Calculated properties

formula, case, method, remark, net Ir growth per cycle (200 °C) [atoms/nm²]
"thermal atomic layer deposition of Ir on Ir(111) using IrH(PF3)4, HI and H2, pulsed in that order", "doses: 10 Pa for 2 s then 100 Pa for 10 s then 100 Pa for 10 s, with 5 s purges", a mean-field microkinetic model on rev-vdW-DF2 (worse than guessing on published processes), "this model missed its lab check; no growth of Ir; that may be false, as this functional puts deposition too far uphill", 0.013